{"compound": "surface-bound SiClF on silicon-terminated tetragonal MoSi2(112)", "method": "rev-vdW-DF2", "remark": "this method missed its lab check", "formation energy w.r.t. HF(g) + SiH4(g) + HCl(g) + H2(g) [eV]": -2.60}
{"compound": "Zn–Ga pair (neutral atoms, isolated)", "system": "pair energy minus the sum of the isolated-atom energies, lowest state found", "method": "scalar-relativistic MP2", "remark": "not checked against measurements", "interaction energy ΔE_int at 1.4 Å [eV]": 16.17, "interaction energy ΔE_int at 1.5 Å [eV]": 10.73, "interaction energy ΔE_int at 1.6 Å [eV]": 6.918, "interaction energy ΔE_int at 1.8 Å [eV]": 2.745, "interaction energy ΔE_int at 2 Å [eV]": 0.891, "interaction energy ΔE_int at 2.2 Å [eV]": 0.101}
{"compound": "shorted metal-ferroelectric-metal structure of Pca2_1 Hf0.5Zr0.5O2(001) with W(110) as top and bottom electrodes", "system": "8 cation monolayers, ordered alloy, bcc W epitaxially strained to the film, abrupt interfaces, single domain, cubic fluorite reference for P, modified top interface (outermost cations all Al, 1/2 O vacancies per outermost cation), P directed from the top electrode into the film", "method": "r²SCAN+rVV10", "remark": "not checked against measurements", "out-of-plane electric field Ez inside the film (negative if antiparallel to P) [MV/cm]": -2.4}
{"compound": "trigonal Te", "space_group": "P3121", "system": "H on Te's site", "method": "hybrid DFT (HSE06)", "remark": "a further charge may be stable; this method missed its lab check", "maximum stable charge state, q_max [e]": 1, "lowest stable defect charge state [e]": -1}
{"compound": "gas-phase reaction ZnH(tBu) → Zn + isobutane", "method": "CCSD(T)//PBE0-D3(BJ)", "remark": "not checked against measurements", "enthalpy of reaction at 298 K [kJ mol⁻¹]": -45.6}
{"compound": "Si3N4", "system": "N knock-on, β-Si3N4 type, PKA site: off 3-fold axes, CN = 3 (Si), cell: 182 atoms, 0 K, PKA direction: [0.1 -0.05 -0.05 1], angle to a PKA→neighbor bond vector = 38°, impact parameter b = 1.1 Å for Si at 1.4 Å along the recoil direction", "method": "r²SCAN molecular dynamics", "remark": "not checked against measurements; from the kinematics of one head-on collision with a free atom", "threshold H ion energy for any lasting displacement damage [eV]": 78.6, "threshold He ion energy for any lasting displacement damage [eV]": 28.5, "threshold B ion energy for any lasting displacement damage [eV]": 20.0, "threshold F ion energy for any lasting displacement damage [eV]": 20.2, "threshold Ar ion energy for any lasting displacement damage [eV]": 25.6, "threshold As ion energy for any lasting displacement damage [eV]": 37.1}
{"compound": "amorphous oxide with a metal composition of In:Ga:Zn = 3:2:1", "system": "In atom (bonded to 6 O; 3.67 Å from the defect) at an O vacancy holding one H (charge +1; as H on metal; the missing O was bonded to 2 In, 1 Ga and 1 Zn; nearest metals Ga at 1.9 Å, Zn at 2.5 Å, In at 2.7 Å, In at 3.1 Å and In at 3.6 Å)", "method": "HSE06 on r²SCAN geometries", "remark": "such values missed their lab check, which had only other elements; a learned potential made the glass", "C_Q(¹¹⁵In) [MHz]": 208}
{"compound": "reaction Ir(MeCp)(cod)(g) + 9/2 CH3CH(CH3)OH(g) → Ir(s) + 9/2 CH3C(CH3)O(g) + 7 C2H4(g)", "system": "cod: 1,5-cyclooctadiene", "method": "ωB97M(2) with measured sublimation enthalpies", "remark": "the same calculation in ωB97M-V missed its lab check", "ΔrH(298 K) [eV]": 5.63}
{"compound": "Cl-terminated (-111) surface of monoclinic HfO2 with 9.2 Cl atoms per nm²", "system": "top Hf atom (originally bonded to 4 O and 3 Cl) carrying 2 NMe2 (the surface has 2 Cl fewer), 1.31 nm² supercell", "method": "r²SCAN+rVV10", "remark": "includes the strain of a crowded layer", "net Bader charge on the Hf atom [e]": 2.45, "Σq_Bader over the ligands [e]": -0.99, "outward atomic displacement of Hf [Å]": 2.65, "minimum bond length of the Hf atom to the surface [Å]": 2.13, "number of remaining Hf–surface bonds": 3}
{"compound": "aqueous conversion of [Sn(C2H3O2)(OH)3(H2O)2] (distorted octahedral, singlet, ligand bound by 1 carboxyl O) to [Sn(C2H3O2)(OH)3(H2O)] (octahedral, singlet, ligand bound by 2 carboxyl O)", "system": "balanced by liquid water; ligand, in any protonation state: acetate", "method": "LC-ωPBE-D3(BJ)/SMD//B3LYP-D4 with no outer waters", "remark": "not checked against measurements", "standard Gibbs energy difference (products − reactants) at 25 °C [kJ mol⁻¹]": -12.9}
{"compound": "Lu3Ru intermetallic", "space_group": "Pnma, #62", "system": "DFT-r2SCAN optimised structure, c0 < a0 < b0", "method": "DFT (r2SCAN)", "mean Fermi velocity vF [×10⁵ m/s]": 2.82}
{"compound": "single O atom inserted into amorphous Al60Ti40", "system": "without quantum tunnelling, averaged across cells", "method": "RPBE + harmonic transition-state theory on rescaled r²SCAN geometries and vibrations", "remark": "not checked against measurements; for H in metallic glasses such barriers are mostly above the measured ones; a learned potential made the glass; may be off by several orders of magnitude", "log10 of the diffusion coefficient in m²/s at 25 °C": -34.9, "log10 of the diffusion coefficient in m²/s at 100 °C": -29.2, "log10 of the diffusion coefficient in m²/s at 400 °C": -19.1}
{"compound": "In in place of one Mo atom 4.1 Å below the Si-terminated Mo3Si(110) surface", "method": "BEEF-vdW on rescaled rev-vdW-DF2 geometries", "remark": "the same calculation in rev-vdW-DF2 missed its lab check on pure metals", "E_subst for In replacing Mo, with μ(In) = E(InH3, gas) − (3/2)E(H2, gas) and μ(Mo) = E(solid Mo) per atom [eV]": 0.94}
{"compound": "surface reaction ScBr3(ads) + AlH2(ads) → AlH2Br(ads) + ScBr2(ads) on Al/Sc-terminated Al3Sc(111)", "method": "optB88-vdW//rev-vdW-DF2", "remark": "the same calculation in rev-vdW-DF2 missed its lab check", "barrier height from the separately adsorbed reactants [eV]": 1.54}
{"compound": "amorphous In-Zn-O with In:Zn = 5:1", "system": "Zn atom (bonded to 4 O at 1.92 to 1.97 Å), pristine structure from quench run 2", "method": "LAK on r²SCAN geometries", "remark": "such values missed their lab check; a learned potential made the glass", "nuclear quadrupole coupling constant C_Q of ⁶⁷Zn [MHz]": -17.0}
{"compound": "clean Cu(111)", "system": "reaction [C2H3O2]* + Ru(EtCp)2 → EtCp* + [C2H3O2]Ru(EtCp)* (Ru(EtCp)2 = bis(ethylcyclopentadienyl)ruthenium) at a full inhibitor layer of acetic acid (bound by AcOH → C2H3O2* + ½ H2; 6.7 per nm²), in-plane cell area 1.48 nm², pressure of the gas 10 Pa", "method": "transition-state theory on rev-vdW-DF2//r²SCAN+rVV10", "remark": "not checked against measurements; a surface atom is drawn up, over an unknown barrier; from a constrained structure, not a true saddle; the final products' energy is unknown; with estimated vibrations", "base-10 logarithm of the per-site net rate in s⁻¹ at 150 °C, assuming no competing reactions": -48.7, "base-10 logarithm of the per-site net rate in s⁻¹ at 250 °C, assuming no competing reactions": -39.5, "base-10 logarithm of the per-site net rate in s⁻¹ at 350 °C, assuming no competing reactions": -33.2}
{"compound": "aqueous Si-OH at a corner of the cage Si4O6, whose other corners bear H", "system": "unreacted, with the bond to be attacked shown as a dash", "method": "ωB97M-V/SMD//B3LYP-D4", "Si-O Wiberg bond order (bond to the leaving group)": 0.84, "IAO partial charge of the central Si [e]": 1.95, "IAO atomic charge on the departing O atom [e]": -0.88, "orbital energy of the HOMO [eV]": -12.014, "orbital energy of the possibly diffuse LUMO [eV]": 0.717}
{"compound": "clean Mo(110)", "system": "reaction [C4H7O]* + Hf(NMe2)4 → NMe2* + [C4H7O]Hf(NMe2)3* (Hf(NMe2)4 = tetrakis(dimethylamido)hafnium) at a full inhibitor layer of butanal (bound by butanal → C4H7O* + ½ H2; 5.9 per nm²), less one molecule per cell,, in-plane cell area 1.54 nm², pressure of the gas 10 Pa", "method": "transition-state theory on optB88-vdW//r²SCAN+rVV10", "remark": "not checked against measurements; from a constrained structure, not a true saddle; with estimated vibrations", "log10[k(250 °C)/s⁻¹] for the adsorbed precursor state reacting": -30.2}
{"compound": "P⁺ + O + 2e⁻ channel of gas-phase PO electron ionization", "method": "CCSD(T)//ωB97X-D3(BJ)", "remark": "not checked against measurements", "0 K thermochemical threshold energy [eV]": 16.48}
{"compound": "gas-phase dissociation MnMe2 → MnMe + CH3", "method": "CCSD(T)//ωB97X-D3(BJ)", "remark": "not checked against measurements; a ground state's spin is unsure", "BDE at 0 K [eV]": 2.76}
{"compound": "hydroxylated α-cristobalite SiO2(101) with 4.9 single silanols per nm²", "system": "reaction O-SiMe2(NMe2)* + NH2 → O-SiMe(NMe2)(CH2)* + NH3 (hydrogen abstraction by a radical; following O-H* + SiMe2(NMe2)2 → O-SiMe2(NMe2)* + HNMe2; the grafted Si is bonded to one O of the surface), 1.63 nm² supercell", "method": "transition-state theory on ωB97M-V//r²SCAN+rVV10", "remark": "not checked against measurements; depends on whether the radical takes a hydrogen bond", "log10(rate/s⁻¹) per free site from the gas at 1 Torr, 100 °C": -1.7, "log10(rate/s⁻¹) per free site from the gas at 1 Torr, 200 °C": -0.6, "log10(rate/s⁻¹) per free site from the gas at 1 Torr, 300 °C": 0.1, "log10(rate/s⁻¹) per free site from the gas at 1 Torr, 400 °C": 0.6, "log₁₀ of the first-order rate constant for reaction from the adsorbed state, in s⁻¹, at 100 °C": 5.2, "log₁₀ of the first-order rate constant for reaction from the adsorbed state, in s⁻¹, at 200 °C": 6.6}
{"compound": "RhH(PF3)4 on Si-terminated MnP-type RhSi(011), axes b < a < c", "method": "r²SCAN+rVV10//rev-vdW-DF2", "remark": "the same calculation in rev-vdW-DF2 missed its lab check on binding energies", "harmonic Gibbs free energy of adsorption at 10 Pa and 200 °C [eV]": 0.56, "harmonic Gibbs free energy of adsorption at 10 Pa and 300 °C [eV]": 0.84, "harmonic Gibbs free energy of adsorption at 10 Pa and 400 °C [eV]": 1.11}
{"compound": "amorphous form of Ga2O3", "system": "Ga atom (neighbours O at 1.85, 1.91 and 1.94 Å; H at 1.58 Å; nearest metal Ga at 2.69 Å; 1.58 Å from the defect) at interstitial H (charge -1; as H on metal; nearest metals Ga at 1.6 Å, Ga at 2.1 Å, Ga at 2.8 Å, Ga at 2.8 Å and Ga at 3.5 Å)", "method": "HSE06 on r²SCAN geometries", "remark": "such values missed their lab check; a learned potential made the glass; usually not the lowest form at this charge", "⁷¹Ga C_Q [MHz]": -22.3, "electric field gradient asymmetry parameter": 0.30}
{"compound": "gas-phase dissociative ionization e⁻ + Ta(NMe2) → Ta⁺ + NMe2 + 2 e⁻", "method": "PBE0-D3(BJ)//ωB97X-D3(BJ)", "remark": "not checked against measurements; an atom's spin-orbit lowering may be too small", "0 K thermochemical threshold energy [eV]": 10.97}